Computed values

amorphous InGaZnO<sub>4</sub> (a-InGaZnO<sub>4</sub>), H atom (neighbours In at 1.79 Å (which has 5 O), In at 1.79 Å (5 O); nearest O at 2.45 and 2.49 Å) at interstitial H (charge -1; as H on metal; nearest metals In at 1.8 Å, In at 1.8 Å, Ga at 2.7 Å, Ga at 3.1 Å and In at 3.2 Å) by HSE06 on r2SCAN geometries (remark: such values missed their lab check, which had only other elements; a learned potential made the glass; usually not the lowest form at this charge) → ²H quadrupole coupling constant C_Q 0.108 MHz, EFG asymmetry parameter η 0.03